DFT results

## HfTiGe2Si2 [C2], +1.6% uniaxial deformation along [001], cell otherwise fixed
r2SCAN results
electronic density of states near the Fermi level (within about 0.2 eV): 0.330 states/eV per atom
energy difference ΔE with respect to the unstrained lattice: 3.990 meV atom⁻¹
σ (uniaxial, tension positive): 5.088 GPa

## ε-NbN
PBEsol results
electronic density of states near the Fermi level (within about 0.2 eV): 0.613 states/eV per atom

## Ti2IrPtSi4 [Pm], +3% biaxial strain in the (100) plane, other dimensions held
PBE results
electronic density of states near the Fermi level (within about 0.2 eV): 0.480 states/eV per atom

## SnBiBr [P3m1]
PBE+D3(BJ) results
remark: doubtful
electronic density of states near the Fermi level (within about 0.2 eV): 0.441 states/eV per atom

## CoTiO2Br2, sheet
PBEsol results
electronic density of states near the Fermi level (within about 0.2 eV): 0.395 states/eV per atom
degree of spin polarisation around EF: -80.56 %
largest atomic spin magnetic moment: 2.398 μ_B

## Pd6GeSi2 [P-6]
PBE results
remark: doubtful: the k-mesh, or the interpolation on it, may be too coarse
electronic density of states near the Fermi level (within about 0.2 eV): 0.221 states/eV per atom

## ZrTaN2 [P-6m2], under an applied pressure of 2 GPa
PBEsol results
electronic density of states near the Fermi level (within about 0.2 eV): 0.357 states/eV per atom
⟨vF⟩: 4.588 10⁵ m/s

## CaCoO3 [Pm-3m], at 12 GPa
PBEsol results
electronic density of states near the Fermi level (within about 0.2 eV): 0.643 states/eV per atom
degree of spin polarisation around EF: -77.08 %
largest atomic spin magnetic moment: 1.717 μ_B

## Ba2FeTaO6 [P4/mmm], [001], [110] shear strain component = +4.5%
LDA+U results
electronic density of states near the Fermi level (within about 0.2 eV): 0.045 states/eV per atom
degree of spin polarisation around EF: 25.80 %
largest atomic spin magnetic moment: 4.136 μ_B

## Fe2NCl [P3m1], lattice fixed to that of Co2NCl
PBE results
electronic density of states near the Fermi level (within about 0.2 eV): 0.982 states/eV per atom
⟨vF⟩: 1.810 10⁵ m/s
degree of spin polarisation around EF: -20.76 %
largest atomic spin magnetic moment: 2.605 μ_B

## Sn3SiC2 [P3m1]
LDA results
electronic density of states near the Fermi level (within about 0.2 eV): 0.290 states/eV per atom

## SnReSe4 [P-3m1], at 1 GPa
LDA results
electronic density of states near the Fermi level (within about 0.2 eV): 0.509 states/eV per atom
degree of spin polarisation around EF: 38.69 %
largest atomic spin magnetic moment: 0.807 μ_B